| Formula | Symmetry | Case | Functional | Remark | Result | observed |
|---|---|---|---|---|---|---|
| monoclinic Co₄GeSi₃ | Pm, #6 | - | r2SCAN | doubtful: it includes the strain energy of another functional's geometry | formation energy -0.34 eV/atom | - |
| orthorhombic Zr₂GaSb(010) slab | Amm2, #38 | 5.8 Å thick film | PBEsol | - | mean distance to the nearest neighbour 2.752 Å; distance between the film's outermost nuclei 4.264 Å; shortest distance between two atoms 2.705 Å | - |
| α-NiS(11-20) slab | - | 6.8 Å thick film | r2SCAN | doubtful: it includes the strain energy of another functional's geometry | surface energy 0.28 J/m2 | - |
| B2 CoFe | Pm-3m, #221 | neutral Co-on-Fe antisite (CoFe), supercell size: 32 atoms, chemical potential limit: Fe-rich | MACE-MPA-0 (machine-learned potential) | - | formation energy 0.51 eV | - |
| zinc-blende GaP(110) slab | F-43m, #216 | 13.6 Å thick film | rSCAN | - | electron affinity 4.38 eV | electron affinity 3.45 eV (single crystal, (110) face, cleaved surface, approximate preliminary value, photoemission) |
| rhombohedral Al₂O₃ | R3m, #160 | neutral missing O atom (VO) (site 1 of 3), supercell size: 35 atoms, chemical potential limit: O-rich | SevenNet-0 (machine-learned potential) | - | formation energy 5.92 eV | - |
| W2MoGeSi5 | Cm | (010) surface, 4.6 Å film | r2SCAN | - | surface energy 2.19 J/m2 | - |
| Hf4WC5 | R-3m | neutral Hf vacancy (site 2 of 2), 30-atom cell, from the pure elements | PBE | doubtful: it includes the strain energy of another functional's geometry | formation energy 9.08 eV | - |
| AlB2-type ScB₂ | - | - | BLYP | doubtful: it includes the strain energy of another functional's geometry | formation energy -0.86 eV/atom | formation enthalpy -307 kJ/mol (AlB2 type, solution calorimetry) |
| orthorhombic Na₄AgCl₅(100) slab | Immm, #71 | 4.0 Å thick film | PBE+D3(BJ) | doubtful: it includes the strain energy of another functional's geometry | surface energy 0.38 J/m2 | - |
| theta-Al₂Cu | - | Ga dopant on an Al site (GaAl), 1 in every 16 substituted | PET-OMAD-S (machine-learned potential) | - | substitution energy 0.13 eV | - |
| NbWSe4 | P-6m2 | Cl substituting for Se (next to 3 W), 25% Cl | PBE+D3(BJ) | - | density of states within about 0.4 eV of the Fermi level 0.705 states/eV per atom | - |
| tetragonal TiHfCN | P4mm, #99 | Zr dopant on a Hf site (ZrHf) (next to 4 C and 2 N), 12.5% Zr doping | PBEsol | - | density of states within about 0.4 eV of the Fermi level 0.257 states/eV per atom | - |
| TiS₂ | - | two-dimensional structure | PBE | doubtful | work function 5.68 eV | - |
| Zn | - | (0001) thin film, ≈7 Å thick, Zn → Ag substitution at the outermost Zn sites | PBE | - | mean distance to the nearest neighbour 2.633 Å; height between the outermost atoms 5.362 Å; distance from a replaced site to the nearest atom of the rest of the film 3.082 Å | - |
| VRuCoNiSi8 | Cm | - | MS2 | doubtful: it includes the strain energy of another functional's geometry | energy of mixing from Ru2CoNiSi8 and V2CoNiSi8 in the C2/m structure 18.27 meV/atom | - |
| β-Sn-type InSb(100) slab | - | 14.5 Å thick film | PBEsol | - | work function 4.34 eV | InSb (F-43m): work function 4.77 eV (300 K, photoelectric emission) |
| MgZn2O3 | Cmc21 | neutral O vacancy (site 3 of 3), 24-atom cell, from the pure elements | SevenNet-0 (machine-learned potential) | - | formation energy 5.05 eV | - |
| triclinic Cs₂Os₄O₁₁N | P1, #1 | dopants far apart | r2SCAN | - | density of states within about 0.4 eV of the Fermi level 0.515 states/eV per atom; interaction energy of the pair (negative for attraction) 0.156 eV | - |
| trigonal AgInI₄ | P-3m1, #164 | - | LDA | - | density of states within about 0.4 eV of the Fermi level 0.739 states/eV per atom | - |
| orthorhombic AgCuS(100) slab | Cmcm, #63 | 7.8 Å thick film | HSE06 | - | ionization energy 6.31 eV | - |
| bulk Janus 3R-MoSSe | - | - | rVV10 | - | calculated smallest direct gap 1.677 eV | - |
| orthorhombic PtNiAl₂(100) slab | Pmn2₁, #31 | 4.1 Å thick film | PBE | - | density of states within about 0.2 eV of the Fermi level 0.527 states/eV per atom | - |
| chalcopyrite CuInTe₂(110) slab | - | 6.7 Å thick film | PBE | - | mean distance to the nearest neighbour 2.611 Å; distance between the film's outermost nuclei 4.793 Å; shortest distance between two atoms 2.532 Å | - |